DFT results

Ni3InAlSe2 (space group R-3m)
functional: DFT (r2SCAN)
remark: the magnetic order is undecided
largest local moment: 0.10 μ_B
magnetic polarization J: 0.03 T
magnitude of the spin polarisation P at the Fermi energy: 22 %
ferromagnetic stabilization energy relative to the lowest competing magnetic order: 0.7 meV per magnetic atom

NaFeSe2 (space group C2/c)
functional: r2SCAN+rVV10
calculated band-gap energy: 1.11 eV

KNa5O3 (space group C2/m)
functional: DFT (PBE)
formation energy per atom: -1.14 eV/atom

NiPtO2 (space group R-3m)
functional: DFT (r2SCAN)
ρ_calc: 11.15 g cm⁻³
decomposition energy (negative if stable): -87 meV per atom
E_coh: 4.93 eV/atom
electronic DOS g(EF): 0.41 per eV per atom

LaNi2Sn2 (space group I4/mmm)
functional: DFT (r2SCAN)
formation energy per atom: -0.53 eV/atom

NaSn3SbTe5 (space group R3m)
functional: r2SCAN+rVV10
calculated band-gap energy: 0.19 eV

V3SeCl7 (space group P3m1)
functional: r2SCAN+U+rVV10
largest local moment: 1.78 μ_B
magnetic polarization J: 0.00 T
ferromagnetic stabilization energy relative to the lowest competing magnetic order: -1 meV per magnetic atom

NaBC4N4 (space group Fd-3m)
functional: hybrid DFT (HSE06)
calculated minimum vertical gap between the valence and conduction bands: 8.21 eV